Calculated properties

Q: What does ωB97M-V/C-PCM//B3LYP-D4 give for the wet-etch step in which aqueous OH⁻ breaks the Ta-O bond of the Ta$_2$O$_5$ cluster model TaO(OH)$_2$-OTaO(OH)$_2$ (2 extra explicit H2O, [etchant] = 1 M, hydrolysis pathway) (remark: this method missed its lab check; in ωB97M-V/SMD it lies below a neighboring minimum, so is no barrier from that side; includes the metal's uptake of water; the metal may hold too few waters; forms with a further bridge, which can be much lower, were left out)?
A: The G$_{rel}$(TS) referenced to separated reactants, Ta-O bond cleavage plus H transfer, 25 °C is -115.0 kJ/mol.

Q: What does ωB97M-V/C-PCM//B3LYP-D4 give for the aqueous oxidation of the Ge-H bond of GeH3-H by peracetic acid with HF (3 further explicit waters, etchant at 1 mol/L, its parts already together, one-step oxidation) (remark: this method missed its lab check; probably too high, as this functional overestimates saddles with a long O-O bond)?
A: The relative Gibbs energy of the TS referenced to separated reactants (Ge-O forms, H-O forms, Ge-H breaks, O-O breaks, H transfers, 25 °C) is 147.2 kJ/mol.

Q: What does ωB97M-V/SMD//B3LYP-D4 give for water attack on cluster-modeled Ta$_2$O$_5$ (TaO(OH)$_2$-OTaO(OH)$_2$) with Ta-O bond rupture in aqueous solution (hydrolysis in pure water, 2 additional explicit water molecules) (remark: this method missed its lab check; in ωB97M-V/SMD it lies below a neighboring minimum, so is no barrier from that side; includes the metal's uptake of water; the metal may hold too few waters; forms with a further bridge, which can be much lower, were left out)?
A: The Gibbs energy of activation Δ‡G from separated reactants (tantalum–oxygen bond cleavage, T = 25 °C) is -18.0 kJ/mol.

Task: estimate the r2SCAN-D4/SMD//B3LYP-D4 result for the Si-Br cleavage reaction between the OH⁻ anion and halogen-etched silicon in aqueous media (cluster model: Si(SiH$_3$)$_3$-Br) (direct reaction in 1 M etchant without forming an adduct, 4 extra explicit solvent waters) (remark: this method missed its lab check; no saddle was found, so a constrained structure stands in for it).
Answer: activation free energy with respect to the isolated reactants at 25 °C (Si–Br scission with Si–O formation and H transfer) 32.2 kJ/mol

Q: What does LC-ωPBE-D3(BJ)/SMD//B3LYP-D4 give for the oxidation of the Ge–Si bond in GeH$_2$(SiH$_3$)-SiH$_3$ (a cluster model of SiGe) by aqueous H$_2$O$_2$ in the presence of H$_3$O⁺ (concerted oxidation pathway, 3 extra explicit waters, 1 mol L⁻¹ pre-associated etchant) (remark: this method missed its lab check)?
A: The Gibbs energy of the transition state relative to the separated reactants (Ge-O forms, Si-O forms, Ge-Si breaks, O-O breaks and 2 H transfers, 25 °C) is 145.8 kJ/mol.

Task: estimate the ωB97M-V/C-PCM//B3LYP-D4 result for the aqueous oxidation of the Ge-H bond of Ge(SiH3)2(OH)-H (a cluster model of SiGe) by HO2⁻ (3 further explicit waters, etchant at 1 mol/L, one-step oxidation) (remark: this method missed its lab check; probably too high, as this functional overestimates saddles with a long O-O bond).
Answer: relative Gibbs energy of the TS referenced to separated reactants (Ge-O forms, H-O forms, Ge-H breaks, O-O breaks, H transfers, 25 °C) 102.9 kJ/mol

Q: What does ωB97M-V/C-PCM//B3LYP-D4 give for the aqueous-phase oxidation of Si(GeH$_3$)$_3$-GeH$_3$ (a model cluster for SiGe) with H$_2$SO$_5$ at the Si-Ge bond (concerted oxidation pathway, 3 extra explicit waters, 1 mol L⁻¹ pre-associated etchant) (remark: this method missed its lab check; probably too high, as this functional overestimates saddles with a long O-O bond)?
A: The Gibbs energy of the transition state relative to the separated reactants (Si-O forms, Ge-O forms, Si-Ge breaks, O-O breaks and 2 H transfers, 25 °C) is 152.6 kJ/mol.

Task: estimate the ωB97M-V/C-PCM//B3LYP-D4 result for wet-chemical oxidation of the Si-H bond in SiH$_3$-H with an aqueous H$_2$SO$_5$ solution (concerted oxidation pathway, 3 extra explicit waters, 1 mol L⁻¹ pre-associated etchant) (remark: this method missed its lab check; probably too high, as this functional overestimates saddles with a long O-O bond).
Answer: Gibbs free energy of activation relative to the separated reactants at 25 °C (Si–O and H–O forming, Si–H and O–O breaking, 2 H transferred) 160.2 kJ/mol